According to r²SCAN+rVV10, a surface Si atom (bonded to 4 N; 0.3 Å below the adsorbate-free surface's top heavy atom) beside reacted MoF6 (split into F3Mo (on N) and 3 × F (on Si)) on bare β-Si3N4(0001) (coverage 0.67 per nm²) (remark: the surface is metastable, as it has a lower form; other products may be lower) has a minimum Si–N bond length of 1.68 Å and a d$_{max}$(Si–N) of 1.81 Å. According to r²SCAN, an In atom (bonded to 6 O; 3.74 Å from the defect) at interstitial H (charge -1; as H on metal; nearest metals In at 1.8 Å, Ga at 2.1 Å, In at 2.7 Å, In at 2.9 Å and In at 3.3 Å) in amorphous In-Ga oxide (In:Ga = 3:1) (remark: not checked against measurements; a learned potential made the glass; usually not the lowest form at this charge; without the cell's charged background, about 0.2 eV higher per unit of positive charge; with the core hole its sign may differ) has an initial-state ΔBE(In 1s) vs. the In mean in the defect-free film of 0.26 eV and a defect-induced initial-state shift in the In 1s binding energy of the same atom of -0.02 eV. According to rev-vdW-DF2, the band of the antisymmetric Si-O stretch of O bonded to two Si (2 modes per cell) at the reacting site after the step O-H* + SiPh(OMe)3 → O-SiPh(OMe)2* + MeOH on hydroxylated (101) face of α-cristobalite SiO$_{2}$ with 4.9 OH nm⁻² present as single silanols (computational cell 1.6 nm² in area) (remark: the product may have lower forms) has an average length of the bonds undergoing the stretching vibration of 1.626 Å. At the HSE06 level, Ir on In's site in bixbyite In2O3 in Ia-3 (charge +1, spin 1/2, on the In site with 6 O at a mean 2.18 Å, about Ci symmetry, nucleus: In with 6 O at 2.11 to 2.29 Å, 3.35 Å from the atom with the most spin, mean of 2 alike) (remark: the sign means little, as η is near 1) shows a C$_{Q}$(¹¹⁵In) of -152 MHz and a quadrupolar asymmetry parameter η$_{Q}$ of 1. At the r²SCAN on HSE06 geometries level, a nearest-neighbor Li$_\text{Zn}$–N$_\text{O}$ pair in zinc oxide (charge -1, spin 1/2, about C3v symmetry, nucleus: N with 3 Zn at 1.92 to 1.93 Å and 1 Li at 2.32 Å, part of the defect and with the most spin) (remark: in a test radical the isotropic part was over 25% off the all-electron value) shows a ¹⁴N isotropic hyperfine coupling constant of 55.8 MHz and a ¹⁴N anisotropic hyperfine constant b (A∥ = a + 2b) of 37.2 MHz. According to r²SCAN with HSE06 band edges, a Pd$_\text{Sc}$ center in ordered Sc$_{0.125}$Al$_{0.875}$N in Cm (atomically ordered alloy, growth limit most favourable to defect formation, palladium and scandium chemical potentials of -0.13 and -3.33 eV, respectively, measured from the elements) (remark: the host itself is unstable; the chemical potentials are unsure; an unsure finite-size correction; not checked against measurements) has a formation energy at the VBM for charge state +3 of 1.28 eV and a formation energy at the VBM for charge state -3 of 15.26 eV. According to HSE06 on r²SCAN geometries, an O atom (bonded to 4 Zn; 2.90 Å from the defect) at an O vacancy holding one H (charge -1; as H on metal; the missing O was bonded to 1 In, 1 Ga and 2 Zn; nearest metals In at 2.0 Å, Zn at 2.0 Å, Zn at 2.1 Å, Ga at 2.2 Å and Zn at 3.4 Å) in amorphous InGaZnO_x (In/Ga/Zn molar ratio 1/1/2) (remark: such values missed their lab check; a learned potential made the glass; metals trap two of the electrons, and in HSE06 such forms are almost never as stable as charge +1) has a ¹⁷O C_Q of 2.78 MHz. According to r²SCAN ΔSCF on r²SCAN+rVV10 geometries, an F atom (bonded to Mo; F-Mo 1.85 Å; one of 3 alike) of intact adsorbed MoF6 on (001)-oriented monoclinic HfO$_{2}$ after surface hydroxylation (7.6 × 10¹⁴ OH/cm² in bridging sites) (adsorption density 0.95 nm⁻²) (remark: not checked against measurements; at best metastable, as a reacted form is lower; less sure, as electrons probably drifted into a level that the hole pulls down) has a F 1s binding energy shift relative to F bonded to Mo in gas-phase MoF$_{6}$ of -3.57 eV and a F 1s core-level shift minus its initial-state part, relative to F bonded to Mo in gas-phase MoF$_{6}$ of -1.46 eV. At the r²SCAN with HSE06 band edges level, a Ti$_\text{Al}$ center in ordered In$_{0.25}$Al$_{0.75}$P in P$\bar{4}$3m (atomically ordered alloy, growth limit most favourable to defect formation, titanium and aluminum chemical potentials of -2.63 and -1.47 eV, respectively, measured from the elements) (remark: the defect may not keep this charge in a larger cell; not checked against measurements) shows a formation energy at the VBM for charge state -2 of 7.00 eV. At the GGA-PBEsol level, Ru/Nb(110), single adatom at a close-packed step (remark: the adatom is metastable, as it's lower once it enters or rearranges the surface) shows a ΔE(terrace → step foot) of -0.835 eV. At the HSE06 level, a Ge dangling bond (backed by three O) with As in place of the Ge near the interface of GeO2 on Ge(001) (3.6 Å from interface 2 on the amorphous GeO$_{2}$ side) (remark: one site in one model) shows a net spin moment, q = 0 of 0.00 μ_B, a nearest-neighbour distance of the As atom (As–O), q = 0 of 1.758 Å and an IAO atomic charge of As for the defect in charge state 0 of 1.30 e. At the ωB97M-V/SMD//B3LYP-D4 level, the third transition state in the aqueous cleavage of the Si-Si bond of SiH-Si at a corner of a ten-atom cage cut from silicon and capped with H, as on a (111) face (a cluster model of silicon) by water (helped by H3PO4) (3 further explicit waters, etchant at 1 mol/L, associative path; at this point: 2 H transfers) shows an IAO atomic charge at the Si centre of 0.67 e and an IAO charge q(Si) of the leaving atom of -0.18 e. At the PBEsol + Landauer transport level, F at the symmetric tilt GB in hcp Ru with boundary plane (20$\bar{2}$1) and tilt axis [1$\bar{2}$10] (on Ru sites, solute coverage 1.39 atoms/nm²) (remark: the same calculation in r2SCAN missed its lab check on pure metals' clean boundaries; may not be converged) shows an added area-specific resistance vs. the undoped boundary of 0.073 fΩ m², a specific resistance of 0.545 fΩ m², a mean electron reflection probability of 44.9 % and a G/A (Landauer) of 0.8233 ×10¹⁵ S/m². At the B3LYP-D4/C-PCM level, the first transition state for Si–Ge bond cleavage in SiH$_{2}$(GeH$_{3}$)-GeH$_{3}$ (SiGe cluster model) by HF in water (6 further explicit waters, etchant at 1 mol/L, associative path; at this point: Si-F forms) shows a Si–Ge distance to the leaving group of 2.470 Å, a magnitude of the imaginary vibrational frequency of 96 cm^-1, a Si-F distance (forming bond) of 2.102 Å and a ∠(forming bond, bond to LG) of 176 degrees. According to r²SCAN on r²SCAN+rVV10 geometries, an O atom (bonded to 2 Si and Ti of the surface) of reacted W(CO)6 (split into C6O5W (on Si and Ti) and O (on Si and Ti)) on bare C54-TiSi2(001) (coverage 0.64 per nm²) (remark: the thin slab distorts; the surface is metastable, as it has a lower form; other products may be lower) has a ground-state partial charge on O from Bader analysis of -1.61 e, a final-state Bader charge of O, including the core-hole charge of -1.01 e and a ΔN$_{Bader}$ of the adsorbate (core-hole state minus ground state, overestimates charge transfer) of 0.43. According to PBEsol on HSE06 geometries, a nearest-neighbor Al$_\text{Hf}$–Sc$_\text{Hf}$ pair in ordered Hf$_{0.5}$Zr$_{0.5}$O$_{2}$ in Pc (polar orthorhombic phase, Hf and Zr in alternate (001) planes, charge -1, spin 1/2, about C1 symmetry, nucleus: Hf with 7 O at 2.03 to 2.31 Å, 4.81 Å from the atom with the most spin) (remark: this charge is never the stable one) has an atomic spin population (Voronoi partitioning) of 0.001 electrons. At the r²SCAN level, Si diffusing by the vacancy mechanism in rhodium aluminide in Pm$\bar{3}$m (initial configuration Si on Rh site plus V(Rh), ground-state pair has Si shifted to the Al site) (remark: this method missed its lab check; an upper bound) shows an E$_{a}$ for diffusion at constant c$_{v}$ of 2.78 eV. At the HSE06 on r²SCAN geometries level, a Ga atom (bonded to 4 O; 3.25 Å from the defect) at an O vacancy (charge +2; the missing O was bonded to 1 In and 3 Zn; nearest metals Zn at 1.9 Å, Zn at 2.4 Å, Zn at 2.4 Å, In at 2.6 Å and Zn at 3.1 Å) in amorphous InGaZnO_x (In/Ga/Zn molar ratio 2/1/2) (remark: such values missed their lab check; a learned potential made the glass) shows a quadrupole interaction constant C_Q of the ⁷¹Ga nucleus of 12.6 MHz. At the DD-r²SCAN level, a Cu$_\text{Ga}$ center in gallium arsenide (total magnetic moment 1 μB for q = -1 and 0 μB for q = -2) shows a trap level E$_{t}$ − E$_{v}$ (-/2-) of 0.58 eV and a trap depth E$_{c}$ − E$_{t}$ (-/2-) of 0.77 eV. In experiments on GaAs (F-43m), the defect level above the valence band is 0.15 eV (for Cu, double acceptor, first ionization) and the defect level above the valence band is 0.47 eV (for Cu, double acceptor, second ionization level). At the r²SCAN + one-dimensional multiphonon theory with HSE06 coupling level, B on Si's site next to N on Si's site in diamond cubic Si in Fd-3m (net spin 0 μB at charge 0 and 1 μB at charge -1) (remark: such values missed their lab check badly, and real capture can be far faster) shows an electron trapping cross-section at 300 K, direct multiphonon mechanism, trap charge 0 before capture of 1.9e-14 cm². At the r²SCAN level, an O atom (bonded to 2 Ga and 1 Zn at 1.83 to 1.95 Å) (the 4th highest in coupling of 4 such) in amorphous Ga-Zn oxide (Ga:Zn = 2:1) (defect-free, quenched sample 6) (remark: such values missed their lab check; a learned potential made the glass) shows a ¹⁷O C_Q of 4.62 MHz and a η$_{Q}$ of 0.36. At the harmonic transition-state theory on rev-vdW-DF2 level, Ir(CH$_{2}$CHCH$_{2}$)$_{3}$* → Ir(CH$_{2}$CHCH$_{2}$)$_{2}$(CH$_{2}$CHCH)* + H* on Ir(111) already carrying 5.6 × 10¹⁴ CO/cm² (slab area 1.61 × 10⁻¹⁴ cm² per cell) (remark: this method missed its lab check on clean surfaces' barriers; the barrier may be too high, as the path starts above the reactants' lowest state; may be too fast, as any rise to the separated fragments isn't counted) shows a log10(k$_{1}$/s⁻¹), forward step, T = 200 °C of 6.2, a log10(k$_{1}$/s⁻¹), forward step, T = 300 °C of 7.4 and a log10(k$_{1}$/s⁻¹), forward step, T = 400 °C of 8.2. According to GGA-PBEsol, a monolayer of Al$_{2}$SeTe$_{2}$ adopting the α-In$_{2}$Se$_{3}$ structure, layer sequence Te–Al–Te–Al–Se from top to bottom (reversed polarity, variable cell, referenced to the polar form with the fourfold metal below) (remark: not checked against measurements; rough, as the gap is nearly or fully closed; the gap closes away from the polar form, so it's sensitive to the k-mesh) has a total energy referenced to the polar state of 75.19 meV per 5-atom cell. According to rev-vdW-DF2//r²SCAN+rVV10, the etch step (*O)Si(OH)3 + H2O(g) + H2O(g) → *OH + H2O(g) + Si(OH)4(g) (H2O breaking the last Si-O back bond, with a second H2O as the proton's relay; once the site has reacted with 2 H2O) on amorphous Si$_{2}$N$_{2}$O terminated with 1.7 NH$_{2}$, 3.4 OH and 3.4 NH groups per nm² (at the silicon atom originally bound to oxygen at 1.62, 1.63, 1.63 and 1.68 Å, with the 1.68 Å bond being cleaved, 1.18 nm² slab model) (remark: r2SCAN+rVV10 missed its lab check on barriers; a higher saddle may lie on the way; its edge-sharing tetrahedra may be unusually reactive; one patch of a glass that a learned potential made; one site of one small amorphous model; the saddle covers only a later part of the step; the saddle covers only part of the step; the surface is metastable, as it has a lower form) has a reverse activation energy relative to the adsorbed products of 2.13 eV.